Computed values

surface reaction CH$_3$CH$_2$OH_ads → CH$_2$CH$_2$OH_ads + H_ads on Mo(110) with 8.9 × 10¹⁴ cm⁻² of preadsorbed Cl, A = 1.12 nm²
functional: harmonic transition-state theory on optB88-vdW//rev-vdW-DF2
remark: the same calculation in rev-vdW-DF2 missed its lab check on clean surfaces' barriers; the layer rearranges into a higher form than its reference, and a lower one may exist
log10 of the forward rate constant in s⁻¹ at 200 °C: -7.7
log10 of the forward rate constant in s⁻¹ at 300 °C: -4.5
log10 of the forward rate constant in s⁻¹ at 400 °C: -2.1
300 °C reverse rate constant per site at unit coverages, log10(k/s⁻¹): 7.7
common logarithm of the reaction probability per surface collision from the gas phase at 300 °C, layer blocking not included: -17.1

the reaction Ru(Me-amd)2(CO)2* + O* → Ru(Me-amd)(CO)2* + CH3NC(CH3)(O)NCH3* on Ru(0001), Me-amd: N,N'-dimethylacetamidinate
functional: harmonic transition-state theory on rev-vdW-DF2
remark: this method missed its lab check on barriers; the saddle is only one stage's, and another may be higher; the barrier may be far too high, as the path may not begin at the reactant's lowest pose; DFT didn't follow the whole path
common logarithm of the rate constant of the forward reaction in s⁻¹ per site, at 200 °C and unit coverages: -12.0
common logarithm of the rate constant of the forward reaction in s⁻¹ per site, at 300 °C and unit coverages: -7.7
common logarithm of the rate constant of the forward reaction in s⁻¹ per site, at 400 °C and unit coverages: -4.6

Si$_3$H$_8$(a) → SiH$_3$SiH$_2$(a) + SiH$_3$(a) on Si-terminated CoSi$_2$(111) with 3.6 adsorbed CO per nm², A = 1.12 nm²
functional: harmonic transition-state theory on r2SCAN+rVV10//rev-vdW-DF2
remark: the same calculation in rev-vdW-DF2 missed its lab check on clean surfaces' barriers
log10 of the forward rate constant in s⁻¹ at 200 °C: 2.3
log10 of the forward rate constant in s⁻¹ at 300 °C: 3.9
log10 of the forward rate constant in s⁻¹ at 400 °C: 5.0
common logarithm of the reaction probability per surface collision from the gas phase at 300 °C, layer blocking not included: -9.1

the reaction RuO* → Ru* + O* on Al/Ru-terminated RuAl(110)
functional: harmonic transition-state theory on r2SCAN+rVV10//rev-vdW-DF2
remark: the same calculation in rev-vdW-DF2 missed its lab check on barriers; the slab's lower magnetic state isn't used
log10 of the forward rate constant in s⁻¹ at 200 °C: 10.1
log10 of the forward rate constant in s⁻¹ at 300 °C: 10.4
log10 of the forward rate constant in s⁻¹ at 400 °C: 10.7
300 °C reverse rate constant per site at unit coverages, log10(k/s⁻¹): 5.1

the reaction Pt(CH2CHCH2)2* → Pt(CH2CHCH2)(CH2CCH2)* + H* on Pt(111)
functional: harmonic transition-state theory on RPBE//rev-vdW-DF2
log10 of the forward rate constant in s⁻¹ at 200 °C: 6.5
log10 of the forward rate constant in s⁻¹ at 300 °C: 7.8
log10 of the forward rate constant in s⁻¹ at 400 °C: 8.7
300 °C reverse rate constant per site at unit coverages, log10(k/s⁻¹): 7.0
log10 of the fraction of gas-phase collisions with the surface that lead to reaction at 300 °C: -0.9

reaction Rh(acac)(cod)* → Rh(cyclo[CH2CH2CHCHCH2CHCHCH])(acac)* + H* on Rh(211) precovered with 5.6 Al per nm², 1.78 nm² cell, acac: acetylacetonate, cod: 1,5-cyclooctadiene
functional: harmonic transition-state theory on rev-vdW-DF2
remark: this method missed its lab check on clean surfaces' barriers; it may split as it lands; may be too fast, as any rise to the separated fragments isn't counted
log10 of the forward rate constant in s⁻¹ at 200 °C: 0.8
log10 of the forward rate constant in s⁻¹ at 300 °C: 2.8
log10 of the forward rate constant in s⁻¹ at 400 °C: 4.2

reaction SiH$_2$I$_2$* → SiH$_2$I* + I* on Si-terminated tetragonal WSi$_2$(112) precovered with 9.6 CO per nm², A = 1.24 nm²
functional: harmonic transition-state theory on r2SCAN+rVV10//rev-vdW-DF2
remark: the same calculation in rev-vdW-DF2 missed its lab check on clean surfaces' barriers; the surface itself rearranges; the layer rearranges into a lower form than its reference; an adsorbed state may be short-lived; the layer has a lower arrangement that the search missed; the barrier may be too high, as the path starts above the reactants' lowest state; counts from the reactant's rearranged layer; the top may be too high, as its layer is in a higher form than the reactant's; the search may have missed a lower arrangement of the layer; may include a further rebuilding of the surface; the layer is metastable; only an estimate, as no saddle converged
log10 of the forward rate constant in s⁻¹ at 200 °C: -6.4
log10 of the forward rate constant in s⁻¹ at 300 °C: -2.8
log10 of the forward rate constant in s⁻¹ at 400 °C: -0.4
300 °C reverse rate constant per site at unit coverages, log10(k/s⁻¹): -18.8

cyclo[C(CH$_2$CH$_3$)(SiI$_3$)CHCHCHCH](ads) → EtCp(ads) + SiI$_3$(ads) on NiSi(010) with Ni/Si termination (b < a < c setting)
functional: harmonic transition-state theory on r2SCAN+rVV10//rev-vdW-DF2
remark: the same calculation in rev-vdW-DF2 missed its lab check on barriers; the surface itself rearranges
log10 of the forward rate constant in s⁻¹ at 200 °C: 5.5
log10 of the forward rate constant in s⁻¹ at 300 °C: 7.1
log10 of the forward rate constant in s⁻¹ at 400 °C: 8.2
log10 of the fraction of gas-phase collisions with the surface that lead to reaction at 300 °C: 0.0

reaction Al(MeCp)I2* → Al(MeCp)I* + I* on Al-terminated D023-ZrAl3(110)
functional: harmonic transition-state theory on rev-vdW-DF2
remark: this method missed its lab check on barriers
log10 of the forward rate constant in s⁻¹ at 200 °C: 11.5
log10 of the forward rate constant in s⁻¹ at 300 °C: 11.7
log10 of the forward rate constant in s⁻¹ at 400 °C: 11.9
300 °C reverse rate constant per site at unit coverages, log10(k/s⁻¹): 8.4
log10 of the fraction of gas-phase collisions with the surface that lead to reaction at 300 °C: 0.0

the reaction CH3O* → HCHO* + H* on Si-terminated Mo5Si3(110)
functional: harmonic transition-state theory on r2SCAN+rVV10//rev-vdW-DF2
remark: the same calculation in rev-vdW-DF2 missed its lab check on barriers
log10 of the forward rate constant in s⁻¹ at 200 °C: -2.2
log10 of the forward rate constant in s⁻¹ at 300 °C: 0.4
log10 of the forward rate constant in s⁻¹ at 400 °C: 2.3
300 °C reverse rate constant per site at unit coverages, log10(k/s⁻¹): -0.1

reaction H2O* + O* → 2 OH* on Al/Rh-terminated RhAl(110) precovered with 8.9 O per nm², A = 1.01 nm²
functional: harmonic transition-state theory on optB88-vdW//rev-vdW-DF2
remark: the same calculation in rev-vdW-DF2 missed its lab check on clean surfaces' barriers; the surface itself rearranges; the layer rearranges into a higher form than its reference, and a lower one may exist; may include a further rebuilding of the surface
common logarithm of the rate constant of the forward reaction in s⁻¹ per site, at 200 °C and unit coverages: 11.0
common logarithm of the rate constant of the forward reaction in s⁻¹ per site, at 300 °C and unit coverages: 11.3
common logarithm of the rate constant of the forward reaction in s⁻¹ per site, at 400 °C and unit coverages: 11.6
300 °C reverse rate constant per site at unit coverages, log10(k/s⁻¹): 7.9

H$_2$O(ad) → OH(ad) + H(ad) on EtCp/Ir(211) (EtCp precoverage 1.6 × 10¹⁴ cm⁻²), A = 1.82 nm²
functional: harmonic transition-state theory on r2SCAN+rVV10//rev-vdW-DF2
remark: the same calculation in rev-vdW-DF2 missed its lab check on clean surfaces' barriers
log10 of the forward rate constant in s⁻¹ at 200 °C: 8.4
log10 of the forward rate constant in s⁻¹ at 300 °C: 9.2
log10 of the forward rate constant in s⁻¹ at 400 °C: 9.7
300 °C reverse rate constant per site at unit coverages, log10(k/s⁻¹): 1.4

the reaction SiH3CH3* → CH3* + SiH3* on Si-terminated PtSi(011) (axes b < a < c) precovered with 3.8 CH3 per nm², 1.58 nm² cell
functional: harmonic transition-state theory on optB88-vdW//rev-vdW-DF2
remark: the same calculation in rev-vdW-DF2 missed its lab check on clean surfaces' barriers
log10 of the forward rate constant in s⁻¹ at 200 °C: -3.2
log10 of the forward rate constant in s⁻¹ at 300 °C: -0.6
log10 of the forward rate constant in s⁻¹ at 400 °C: 1.1
300 °C reverse rate constant per site at unit coverages, log10(k/s⁻¹): -10.2
common logarithm of the reaction probability per surface collision from the gas phase at 300 °C, layer blocking not included: -12.0

splitting of Al(CH$_3$)$_2$Cl* into Al(CH$_3$)Cl* and CH$_3$* on the Ni$_2$Al$_3$(10$\bar{1}$1) surface with aluminum as the outermost layer
functional: harmonic transition-state theory on RPBE//rev-vdW-DF2
log10 of the forward rate constant in s⁻¹ at 200 °C: 10.1
log10 of the forward rate constant in s⁻¹ at 300 °C: 10.6
log10 of the forward rate constant in s⁻¹ at 400 °C: 10.9
300 °C reverse rate constant per site at unit coverages, log10(k/s⁻¹): 6.5
log10 of the fraction of gas-phase collisions with the surface that lead to reaction at 300 °C: -0.2

step Si(CH₃)₂* → SiCH₃* + CH₃* on the (001) surface of η2-CuAl (b < c < a) with Al/Cu termination
functional: harmonic transition-state theory on rev-vdW-DF2
remark: this method missed its lab check on barriers
log10 of the forward rate constant in s⁻¹ at 200 °C: 4.5
log10 of the forward rate constant in s⁻¹ at 300 °C: 5.9
log10 of the forward rate constant in s⁻¹ at 400 °C: 6.9
300 °C reverse rate constant per site at unit coverages, log10(k/s⁻¹): 2.0

the reaction (CH3)3CNH2* → CH3C(CH3)CH3* + NH2* on Hf/N-terminated HfN(100)
functional: harmonic transition-state theory on r2SCAN+rVV10//rev-vdW-DF2
remark: the same calculation in rev-vdW-DF2 missed its lab check on barriers
log10 of the forward rate constant in s⁻¹ at 200 °C: 2.2
log10 of the forward rate constant in s⁻¹ at 300 °C: 4.2
log10 of the forward rate constant in s⁻¹ at 400 °C: 5.6
300 °C reverse rate constant per site at unit coverages, log10(k/s⁻¹): -6.5
log10 of the fraction of gas-phase collisions with the surface that lead to reaction at 300 °C: -0.7

transfer of one hydrogen atom from N(CH$_3$)$_2$* to the surface, leaving CH$_3$NCH$_2$*, on Co/Si-terminated CoSi(100) with Si preadsorbed at an areal density of 12.8 nm⁻², A = 1.17 nm²
functional: harmonic transition-state theory on rev-vdW-DF2
remark: this method missed its lab check on clean surfaces' barriers; the barrier may be too high, as the path starts above the reactants' lowest state; the surface itself rearranges
log10 of the forward rate constant in s⁻¹ at 200 °C: -1.9
log10 of the forward rate constant in s⁻¹ at 300 °C: 0.8
log10 of the forward rate constant in s⁻¹ at 400 °C: 2.7

step TiI₄(ad) + Si(ad) → TiI₃(ad) + SiI(ad) on the Si/Ti termination of Ti₅Si₃(0001)
functional: harmonic transition-state theory on optB88-vdW//rev-vdW-DF2
remark: the same calculation in rev-vdW-DF2 missed its lab check on barriers; the program warned about an electronic state; only an estimate, as no saddle converged
common logarithm of the rate constant of the forward reaction in s⁻¹ per site, at 200 °C and unit coverages: 7.2
common logarithm of the rate constant of the forward reaction in s⁻¹ per site, at 300 °C and unit coverages: 8.1
common logarithm of the rate constant of the forward reaction in s⁻¹ per site, at 400 °C and unit coverages: 8.7
300 °C reverse rate constant per site at unit coverages, log10(k/s⁻¹): 0.7

the reaction Hf(MeCp)* → Hf* + (MeCp)* on Si-terminated HfSi(210) (axes b < c < a)
functional: harmonic transition-state theory on optB88-vdW//rev-vdW-DF2
remark: the same calculation in rev-vdW-DF2 missed its lab check on barriers; a much lower path may exist
log10 of the forward rate constant in s⁻¹ at 200 °C: -7.4
log10 of the forward rate constant in s⁻¹ at 300 °C: -3.9
log10 of the forward rate constant in s⁻¹ at 400 °C: -1.4
300 °C reverse rate constant per site at unit coverages, log10(k/s⁻¹): 9.4

reaction Ni(tmeda)Cl2* → Ni(CH3N(CH3)CH2CHN(CH3)CH3)Cl2* + H* on Al/Ni-terminated NiAl(110) precovered with 11.0 H per nm², 1.64 nm² cell, tmeda: tetramethylethylenediamine
functional: harmonic transition-state theory on rev-vdW-DF2
remark: this method missed its lab check on clean surfaces' barriers; the surface itself rearranges; may be too fast, as any rise to the separated fragments isn't counted
log10 of the forward rate constant in s⁻¹ at 200 °C: -14.0
log10 of the forward rate constant in s⁻¹ at 300 °C: -9.3
log10 of the forward rate constant in s⁻¹ at 400 °C: -6.0
common logarithm of the reaction probability per surface collision from the gas phase at 300 °C, layer blocking not included: -11.0

SiH$_4$* → SiH$_3$* + H* over Si-terminated Mo$_3$Si(110) in the presence of 3.7 N(CH$_3$)$_2$ per nm², A = 1.35 nm²
functional: harmonic transition-state theory on r2SCAN+rVV10//rev-vdW-DF2
remark: the same calculation in rev-vdW-DF2 missed its lab check on clean surfaces' barriers; the layer rearranges into a higher form than its reference, and a lower one may exist; the search may have missed a lower arrangement of the layer
log10 of the forward rate constant in s⁻¹ at 200 °C: 9.0
log10 of the forward rate constant in s⁻¹ at 300 °C: 9.8
log10 of the forward rate constant in s⁻¹ at 400 °C: 10.3
300 °C reverse rate constant per site at unit coverages, log10(k/s⁻¹): 12.1
common logarithm of the reaction probability per surface collision from the gas phase at 300 °C, layer blocking not included: 0.0

CH$_3$NCCH* → CH$_2$NCCH* + H* on Al/Cu-terminated θ-CuAl$_2$(101)
functional: harmonic transition-state theory on rev-vdW-DF2
remark: this method missed its lab check on barriers
log10 of the forward rate constant in s⁻¹ at 200 °C: 1.9
log10 of the forward rate constant in s⁻¹ at 300 °C: 3.9
log10 of the forward rate constant in s⁻¹ at 400 °C: 5.2
300 °C reverse rate constant per site at unit coverages, log10(k/s⁻¹): 8.1

the reaction TaF5* → TaF4* + F* on Al-terminated Al3Ta(110) precovered with 2.9 C2H5 per nm², 1.4 nm² cell
functional: harmonic transition-state theory on RPBE//rev-vdW-DF2
log10 of the forward rate constant in s⁻¹ at 200 °C: 12.4
log10 of the forward rate constant in s⁻¹ at 300 °C: 12.5
log10 of the forward rate constant in s⁻¹ at 400 °C: 12.5
300 °C reverse rate constant per site at unit coverages, log10(k/s⁻¹): 9.9
common logarithm of the reaction probability per surface collision from the gas phase at 300 °C, layer blocking not included: -0.6

the reaction SiCl* → Cl* + Si* on Si-terminated NbSi2(10-12) precovered with 3.9 N per nm², 1.53 nm² cell
functional: harmonic transition-state theory on RPBE//rev-vdW-DF2
remark: the surface itself rearranges; the layer has a lower arrangement that the search missed; the search may have missed a lower arrangement of the layer
log10 of the forward rate constant in s⁻¹ at 200 °C: 4.8
log10 of the forward rate constant in s⁻¹ at 300 °C: 6.1
log10 of the forward rate constant in s⁻¹ at 400 °C: 7.1